Computed values

At the HSE06 ΔSCF on r2SCAN+rVV10 geometries level, a surface N atom (bonded to 2 H and 2 Si; donating 2 H bonds to N; 1.4 Å below the adsorbate-free surface's top heavy atom) beside the adsorbed product of the step N-TaCl4* + NH3 → N-TaCl3(NH2)* + HCl (earlier: TaCl5 binds at N-H and loses Cl as HCl) on β-Si3N4(0001) surface with 6.0 NH2 and 6.0 NH groups per nm² (areal coverage of 0.67 per square nanometer) (remark: its lab check passed, but had no case like this; the product may have lower forms) shows a binding energy E_b of the nitrogen 1s level with respect to the vacuum level of the surface without adsorbates (calibrated to one measured line) of 402.86 eV and a nitrogen 1s core-electron binding energy shift (ΔCEBE) from the same level in the substrate of 2.42 eV.

According to r2SCAN ΔSCF on r2SCAN+rVV10 geometries, an N atom (in C12H33HfN4; bonded to H, 2 C and Hf; donating an H bond to O) of reacted Hf(NEtMe)4 (turned into C12H33HfN4 (with H from the slab, on O)) on a-SiO2 (4.1 OH/nm²) (areal coverage of 0.69 per square nanometer) (remark: its lab check passed, but had no case like this; one small patch, and a learned potential made the glass; the surface is metastable, as it has a lower form; other products may be lower) has a binding energy E_b of the nitrogen 1s level with respect to the vacuum level of the surface without adsorbates (calibrated to one measured line) of 404.70 eV.